First-principles data

Q: What does transition-state theory on rev-vdW-DF2//r2SCAN+rVV10 give for trimethoxy(phenyl)silane adsorbed on bare W(110) (1.13 nm² cell, gas at 10 Pa) (remark: this method missed its lab check on desorption; crowded by its periodic images)?
A: The log10 θ_eq of the intact molecule at 250 °C, neglecting reactions is 0.0.

Q: What does transition-state theory on HSE06-D3(BJ)//r2SCAN+rVV10 give for tetrakis(dimethylamido)hafnium adsorbed on a full inhibitor layer of acetic acid (bound by AcOH + OH* → C2H3O2* + H2O; 3.4 per nm²), less one molecule per cell, on amorphous SiO₂ with 4.1 OH/nm² (1.45 nm² cell, gas at 10 Pa) (remark: not checked against measurements; one patch of a glass that a learned potential made; the slab has a lower form; with estimated vibrations)?
A: The log10 θ_eq of the intact molecule at 250 °C, neglecting reactions is -10.7.